Computed values

Q: What does SCAN+rVV10 give for AgCu₂AsTe₄ (I-42m, tetragonal)?
A: The calculated Eg is 0.00 eV.

Q: What does DFT-PBEsol give for LiAlSe₂ (I-42d, tetragonal)?
A: The wavenumber of the lowest-lying optical phonon at the Brillouin zone centre (negative if imaginary) is 71.97 cm^-1, the ε∞ (isotropic average) is 5.107, the long-wavelength index of refraction (isotropic average) is 2.260 and the ne − no is 0.052.

Task: estimate the DFT-PBEsol result for Mg₂Cd₂Se₃S (P1, triclinic).
Answer: low-frequency dielectric constant 10.1

Task: estimate the rev-vdW-DF2 result for LaPtGe2Si (I4mm).
Answer: formation enthalpy -0.73 eV atom⁻¹

Task: estimate the DFT (LDA) result for Cs₂KInBr₂Cl₂ (P2/m, monoclinic).
Answer: mh* (harmonic average over directions) 0.988 m₀

Task: estimate the hybrid DFT (HSE06) result for HfZr₄Cu (P4/mmm, tetragonal).
Answer: cell volume per atom 21.3 Å3/atom

Task: estimate the EAM (force field) result for CoNi₃ (R-3m, rhombohedral).
Answer: wavenumber of the lowest-lying optical phonon at the Brillouin zone centre (negative if imaginary) 99.79 cm^-1

Task: estimate the TASK result for CaAl₂Te₂Se₂ (Pnc2, orthorhombic).
Answer: calculated Eg 3.22 eV

Q: What does DFT (r2SCAN) give for MgCu₂SnTe₄ (I-42m, tetragonal)?
A: The formation enthalpy is -0.39 eV atom⁻¹.

Task: estimate the DFT-PBEsol result for Ga₂AlP₂Sb (I-4m2, tetragonal).
Answer: bulk modulus K 72 GPa

Q: What does hybrid DFT (HSE06) give for AuAlS₂ (P2/c, monoclinic) (+1.5% strain applied along the [001] axis)?
A: The calculated Eg is 1.44 eV.

Task: estimate the MACE-MPA-0 (machine-learned potential) result for Na₂TiCrTe₄ (P2/m, monoclinic) (remark: without LO-TO splitting).
Answer: highest optical phonon frequency at Γ 201 cm^-1